DFT results

BaAg2HfSe4 (I222), (010) surface, 11.4 Å film by SCAN => electron affinity 4.06 eV
(0001) rhombohedral indium tin bromide InSnBr3 surface (R-3), film thickness 14.2 Å by HSE06 => electron affinity 2.45 eV
CaAg2Se2 (P-3m1), (11-20) surface, 8.6 Å film by r2SCAN => electron affinity 3.62 eV
(11-20) rhombohedral calcium zirconium nickel antimonide CaZrNi2Sb2 surface (R3m), film thickness 4.3 Å by PBEsol => electron affinity 3.17 eV
triclinic CaSb2F12 (P-1), atomically thin sheet, 1-layer by r2SCAN+rVV10 => electron affinity 5.07 eV
(1 0 0) tetragonal LaAgOSe surface (P4/nmm), film thickness 10.2 Å by r2SCAN => electron affinity 2.59 eV
(11-20) rhombohedral calcium lanthanum bismuth oxide Ca2LaBiO6 surface (R-3), film thickness 12.0 Å by PBEsol => electron affinity 3.96 eV
monoclinic hafnium zirconium tin sulfide Hf2ZrSnS8 (C2/m), atomically thin sheet, 1-layer by HSE12 => electron affinity 5.29 eV